DFT results

Calculations on Si-terminated NiSi2(111) with an adlayer of CH (slab area 1.15 × 10⁻¹⁴ cm² per cell) with rev-vdW-DF2 (remark: the surface itself rearranges; lies above a mixture of thinner and denser layers in rev-vdW-DF2) yield a work function at a coverage of 3.5 per nm² of 4.47 eV and a mean atoms-in-molecules (Bader) net charge per adsorbate at 3.5 per square nanometre of -1.50 e.
With RPBE on rescaled r²SCAN geometries, we obtain for an isolated 1.07 nm thick (111) slab of NiAl [Pm-3m] (13 atomic planes, Al termination on each side, ordered H adsorption on the top surface at 7.1 atoms nm⁻²) (remark: this method missed its lab check on elements' work functions) a mean work function φ (upper and lower surfaces) of 4.00 eV.
Calculations on epitaxial Nb strained to the in-plane lattice of Ir(111) (film thickness of 3 monolayers) with r²SCAN+rVV10 yield an E_vac − EF of 5.28 eV, a shortest distance between the first layer and substrate Ir atoms of 2.77 Å, a net atomic charge from Bader analysis, per first-layer atom of 0.46 e, a magnitude of the Hirshfeld spin moment per top-layer atom of 0.00 μB and a d-band center of the top layer relative to the Fermi level of 0.83 eV.
Calculations on an isolated 1.13 nm thick (110) slab of CoSi2 [Fm-3m] (slab of 6 atomic layers, ordered O adlayer (5 atoms/nm²) on the top surface) with PBEsol on rescaled r²SCAN geometries (remark: this method missed its lab check on elements' work functions) yield a mean work function φ (upper and lower surfaces) of 5.20 eV.
With r²SCAN+rVV10, we obtain for epitaxial Mo strained to the in-plane lattice of Ta(110) (film thickness of 3 monolayers) an E_vac − EF of 4.50 eV, a shortest distance between the first layer and substrate Ta atoms of 2.75 Å, a net atomic charge from Bader analysis, per first-layer atom of -0.18 e, a magnitude of the Hirshfeld spin moment per top-layer atom of 0.00 μB and a d-band center of the top layer relative to the Fermi level of -0.09 eV.
With rev-vdW-DF2, we obtain for the N(CH3)2(ads) layer on TiSi(210) (Si-term., b < c < a) (slab area 0.97 × 10⁻¹⁴ cm² per cell) a work function at a coverage of 4.1 per nm² of 3.55 eV, a mean atoms-in-molecules (Bader) net charge per adsorbate at 4.1 per square nanometre of -0.54 e, a work function at a coverage of 5.1 per nm² of 3.34 eV, a mean atoms-in-molecules (Bader) net charge per adsorbate at 5.1 per square nanometre of -0.61 e, a work function at a coverage of 6.2 per nm² of 2.96 eV and a mean atoms-in-molecules (Bader) net charge per adsorbate at 6.2 per square nanometre of -0.70 e.
With DFT (r2SCAN), we obtain for an isolated 0.54 nm thick (100) slab of Cu [Fm-3m] (3 ML thick) (remark: this method missed its lab check on elements' work functions) an electron work function of 4.62 eV.
With DFT (r2SCAN), we obtain for an isolated 1.76 nm thick (111) slab of Rh [Fm-3m] (slab of 8 atomic layers, ordered F adlayer (8 atoms/nm²) on the top surface) (remark: this method missed its lab check on elements' work functions) a mean work function φ (upper and lower surfaces) of 5.99 eV.
Calculations on epitaxial V strained to the in-plane lattice of Pt(100) (film thickness of 2 monolayers) with r²SCAN+rVV10 yield an E_vac − EF of 3.52 eV, a shortest distance between the first layer and substrate Pt atoms of 2.63 Å, a magnitude of the Hirshfeld spin moment per top-layer atom of 2.46 μB and a d-band center of the top layer relative to the Fermi level of 0.68 eV.
Calculations on an isolated 1.12 nm thick (111) slab of RuAl [Pm-3m] (13 atomic planes, Al termination on each side, ordered Cl adsorption on the top surface at 6.5 atoms nm⁻²) with RPBE on rescaled r²SCAN geometries (remark: this method missed its lab check on elements' work functions) yield a mean work function φ (upper and lower surfaces) of 4.68 eV.
Calculations on an adlayer of NO on Al/Rh-terminated RhAl(110) (1.01 nm² cell) with rev-vdW-DF2 (remark: at best metastable in rev-vdW-DF2; lies above a mixture of thinner and denser layers in rev-vdW-DF2) yield a work function at a coverage of 12.9 per nm² of 6.38 eV and a mean atoms-in-molecules (Bader) net charge per adsorbate at 12.9 per square nanometre of -0.58 e.
With r²SCAN+rVV10, we obtain for epitaxial Ag strained to the in-plane lattice of Ta(110) (coverage of 1 monolayer) an E_vac − EF of 3.99 eV, a shortest distance between the first layer and substrate Ta atoms of 2.84 Å, a net atomic charge from Bader analysis, per first-layer atom of -0.31 e, a magnitude of the Hirshfeld spin moment per top-layer atom of 0.00 μB and a d-band center of the top layer relative to the Fermi level of -4.81 eV.
Calculations on a freestanding 0.57-nm-diameter nanowire oriented along the [010] direction of Ni2Si [Pnma] (wire stoichiometry Ni6Si3, 9 atoms in the 1D unit cell) with PBEsol on rescaled r²SCAN geometries (remark: this method missed its lab check on elements' work functions) yield an electron work function of 4.57 eV.
Calculations on one Bi atom on a free-standing octahedral (1T) TiS2 monolayer missing one S atom from its upper face (where the adatom comes to rest from above, 2D periodic sheet model with 47 atoms) with r²SCAN+rVV10 yield an E_vac − EF on the atom's side of 5.34 eV.
With rev-vdW-DF2, we obtain for an adlayer of Cp on W(110) (1.14 nm² cell) (remark: lies above a mixture of thinner and denser layers in rev-vdW-DF2) a work function at a coverage of 2.6 per nm² of 3.55 eV and a mean atoms-in-molecules (Bader) net charge per adsorbate at 2.6 per square nanometre of -1.23 e.
With r²SCAN+rVV10, we obtain for a full inhibitor layer of 1,3-diisopropylimidazol-2-ylidene (bound by IiPr → C9H15N2* + ½ H2) on bare Mo(110) (1.54 nm² cell, 2.0 molecules per nm²) an E_vac − EF of 2.65 eV.